{"compound": "hafnium zirconate (HfZrO4)", "space_group": "Pc, No. 7", "system": "Al–Y defect pair (AlZr–YZr), polar orthorhombic phase, alternating Hf/Zr (001) layers, charge state 0", "method": "r2SCAN", "net atomic charge from Bader analysis for one O atom 1.1 Å from the center of the defect [e]": -0.81, "Bader charge of one O atom 1.8 Å from the defect center (lower value of the 2 types at that distance) [e]": -1.42, "net Bader charge of one oxygen atom located 1.8 Å from the center of the defect, for the higher-valued of 2 kinds of site there [e]": -0.79, "net atomic charge from Bader analysis for one O atom 2.6 Å from the center of the defect [e]": -1.33, "net atomic charge from Bader analysis for one O atom 2.8 Å from the center of the defect [e]": -1.35, "mean Bader charge on the 2 O atoms in the lower-valued of 2 groups at 2.9 Å from the defect centre [e]": -1.43}
{"compound": "MoCl4* → MoCl3* + Cl* on Mo(110) precovered with 7.1 NH/nm²", "system": "in-plane cell area 1.12 nm²", "method": "optB88-vdW//rev-vdW-DF2", "remark": "the same calculation in rev-vdW-DF2 missed its lab check on clean surfaces' barriers; the layer rearranges into a higher form than its reference, and a lower one may exist; it may split as it lands; the layer has a lower arrangement that the search missed; the search may have missed a lower arrangement of the layer", "E_a from the adsorbed reactant [eV]": 0.33}